DFT results

* pristine palladium (111) substrate, surface Pd atom (bonded to 9 Pd, and to W of the adsorbate; 0.1 Å above the adsorbate-free surface's top heavy atom; one of 2 alike) beside the adsorbed product of the step WCl5 → WCl4* + Cl*, surface concentration Γ = 0.95 nm⁻²: r2SCAN ΔSCF on r2SCAN+rVV10 geometries (remark: its lab check passed, but had no case like this; the product may have lower forms) Pd 3d5/2 core-level binding energy relative to EF (calibrated against one experimental peak) 335.03 eV, XPS chemical shift of Pd 3d5/2 from the substrate component -0.05 eV, initial-state contribution to the substrate-referenced palladium 3d5/2 binding-energy shift -0.41 eV, relaxation contribution to the Pd 3d5/2 chemical shift with respect to the substrate peak 0.36 eV
* F2 over fluorinated rutile TiO2(110) bearing F at 5.2 nm⁻² in terminal and 5.2 nm⁻² in bridging sites, molecular adsorbate, areal density 0.87 nm⁻²: rev-vdW-DF2//r2SCAN+rVV10 (remark: not checked against measurements; depends on the slab's thickness; the surface is metastable, as it has a lower form; at best metastable, as a reacted form is lower in r2SCAN+rVV10) E_slab+ads − E_slab − E_ads,free -0.09 eV
* low quartz (SiO2), defect pair of F incorporated on the O sublattice and an O vacancy, net spin moment: 1 μB for charge 0, 0 μB for charge -1, metastable defect configuration for charge 0: HSE06 + one-dimensional multiphonon theory (remark: it has rearranged away from the named sites; one vibration describes it poorly; from an extrapolated curve; other routes probably dominate; such values missed their lab check badly, and real capture can be far faster) hole capture cross section by direct multiphonon emission at 300 K for the defect in charge state -1 3.5e-19 cm², hole capture cross section by direct multiphonon emission at 150 K for the defect in charge state -1 2.5e-19 cm², hole capture cross section by direct multiphonon emission at 450 K for the defect in charge state -1 8.1e-19 cm², Cp (300 K, direct multiphonon capture, defect charge q = -1 before capture) 2e-12 cm³/s, Ea(σp) near 300 K, q = -1 before capture 0.04 eV
* WSe2 stack of 6 layers with layer stacking AbA BcB CaC AbA CaC BcB, sites lettered from the bottom, bottom-up stacking notation, uppercase anions: rev-vdW-DF2 with spin-orbit coupling (remark: not checked against measurements) valence band edge Ev at the zone centre relative to the vacuum above the top surface -4.956 eV, fraction of the VBM probability density in layer 1 from the bottom 0.00 %, fraction of the VBM probability density in layer 2 from the bottom 6 %, fraction of the VBM probability density in layer 3 from the bottom 26 %, fraction of the VBM probability density in layer 4 from the bottom 43 %, fraction of the VBM probability density in layer 5 from the bottom 22 %
* amorphous InGaZnO_x (In/Ga/Zn molar ratio 10/1/1), In atom (bonded to 6 O at 2.06 to 2.61 Å), defect-free quenched configuration #5: LAK on r2SCAN geometries (remark: such values missed their lab check, which had only other elements; a learned potential made the glass) QCC C_Q for In-115 250 MHz
* reaction Ni(EtCp)* → Ni* + (EtCp)* on Al-terminated NiAl(100): harmonic transition-state theory on RPBE//rev-vdW-DF2 log₁₀ of the forward rate constant kf (s⁻¹) at 200 °C -3.5, log₁₀ of the forward rate constant kf (s⁻¹) at 300 °C -0.8, log₁₀ of the forward rate constant kf (s⁻¹) at 400 °C 1.1, common logarithm of the rate constant of the back reaction in s⁻¹ per site, at 300 °C and unit coverages 0.9
* reaction CH2C(O)CHCHCHC* + O* → CH2C(O)CCHCHC* + OH* on the Pt(111) surface: harmonic transition-state theory on r2SCAN+rVV10//rev-vdW-DF2 (remark: the same calculation in rev-vdW-DF2 missed its lab check on barriers) log10 of the site-normalized forward rate constant in s⁻¹ at unit coverages, 200 °C -0.8, log10 of the site-normalized forward rate constant in s⁻¹ at unit coverages, 300 °C 1.7, log10 of the site-normalized forward rate constant in s⁻¹ at unit coverages, 400 °C 3.5, common logarithm of the rate constant of the back reaction in s⁻¹ per site, at 300 °C and unit coverages 3.0
* tetragonal Nb4N3 (I4/mmm, no. 139), Bi diffusion by exchange with a vacancy, substituting for Nb, as a complex with a vacant Nb site: DFT (r2SCAN) (remark: not checked against measurements; activation energies built on it missed their lab check) migration energy in the (001) plane 5.22 eV, upper bound on the migration barrier for three-dimensional diffusion 5.43 eV, maximum saddle-point energy of the dopant-moving jumps, with the lowest dopant–vacancy pair as zero 4.33 eV
* hydrogen-free silicon oxycarbide glass with 9 atomic percent carbon (simulated as Si42C10O64), reaction Si-O + H2S → Si-SH + H-O of one molecule with one Si-O bond, for cleavage of one 1.67 Å bond chosen for its low transition- and final-state energies, with attack on Si bound to 4 O and the leaving O bridging 2 Si at 133°: rev-vdW-DF2 on r2SCAN+rVV10 geometries (remark: not checked against measurements; the glass is a bond-switching model) initial-state energy (molecule next to the bond) referenced to the free gas and the bare glass -0.46 eV
* unpassivated tetragonal W2N(001) slab with the β-Mo2N structure, ordered monolayer of the thiol C8H18S (R-SH → RS* + ½ H2, R = octyl), packing density 3.64 molecules/nm², 2 per supercell: rev-vdW-DF2 (remark: not checked against measurements; the uncoated surface has a lower, rebuilt form) reaction energy per molecule relative to the uncoated surface and gas-phase molecules (negative = favorable) -2.81 eV, grafting energy per unit area from the vapour onto the ungrafted surface (negative = favourable) -10.2 eV/nm²
* amorphous oxide of In and Zn in the atomic ratio 1:5, H atom (neighbours Zn at 1.66 Å (which has 3 O), Zn at 1.69 Å (3 O); nearest O at 2.61 and 2.67 Å) at an O vacancy holding two H (charge +2; as one H on metal and a hydroxyl; the missing O was bonded to 4 Zn; nearest metals Zn at 1.9 Å, Zn at 2.0 Å, Zn at 2.2 Å, Zn at 2.4 Å and Zn at 2.7 Å): LAK on r2SCAN geometries (remark: such values missed their lab check, which had only other elements; a learned potential made the glass) ²H C_Q 0.058 MHz, EFG asymmetry parameter η 0.56
* amorphous Ga-Zn oxide (Ga:Zn = 5:1), O atom (bonded to 3 Ga; 2.64 Å from the defect) at an O vacancy holding one H (charge +1; as H on metal; the missing O was bonded to 2 Ga and 1 Zn; nearest metals Ga at 1.7 Å, Zn at 2.0 Å, Ga at 2.5 Å, Ga at 2.8 Å and Ga at 3.2 Å): HSE06 on r2SCAN geometries (remark: such values missed their lab check; a learned potential made the glass) ¹⁷O C_Q 6.46 MHz
* amorphous oxide of In and Ga in the atomic ratio 1:5, O atom (bonded to 3 Ga; 3.61 Å from the defect) at an O vacancy holding one H (charge +1; as H on metal; the missing O was bonded to 1 In and 2 Ga; nearest metals Ga at 2.0 Å, In at 2.1 Å, Ga at 3.0 Å, Ga at 3.1 Å and Ga at 3.6 Å): LAK on r2SCAN geometries (remark: such values missed their lab check; a learned potential made the glass) ¹⁷O C_Q 5.15 MHz
* GaN:Zr (P63mc, [Zr] = 1.2×10²¹ cm⁻³, 2.78% of Ga sites), periodic neutral impurities, r2SCAN lattice of the undoped host, spin-orbit coupling neglected: DFT (r2SCAN) (remark: the same calculation in HSE06 missed its lab check) BM shift (undoped host, RBA, same electron density n) 1.526 eV, rigid-band conductivity effective mass of the pure host at the same free-electron density 0.463 mₑ, unscreened ħω_p (undoped host, rigid bands, same electron concentration) 1.91 eV
* amorphous oxide of In and Zn in the atomic ratio 1:3, Zn atom (bonded to 4 O; 3.11 Å from the defect) at an O vacancy (charge 0; the missing O was bonded to 2 In and 2 Zn; nearest metals Zn at 1.8 Å, In at 2.2 Å, In at 2.2 Å, Zn at 2.4 Å and Zn at 3.1 Å): DFT (r2SCAN) (remark: not checked against measurements; a learned potential made the glass; it may ionize in a larger cell; with the core hole its sign may differ) Zn 1s binding energy shift without final-state effects, relative to the Zn average in the defect-free film 0.48 eV, initial-state Zn 1s core-level binding energy shift relative to the same atom in the defect-free structure 0.13 eV
* cubic TiN (Fm-3m, no. 225), Sb diffusion by exchange with a vacancy, at a Ti lattice site with a paired Ti vacancy, rich limits bounded by the pure elements or by spontaneously forming vacancies, no competing compounds included: PBEsol on r2SCAN geometries (remark: the same calculation in r2SCAN missed its lab check; diffusion in real samples may be far faster) Ti-rich activation energy for diffusion via equilibrium vacancies 6.01 eV, N-rich activation energy for diffusion via equilibrium vacancies 3.47 eV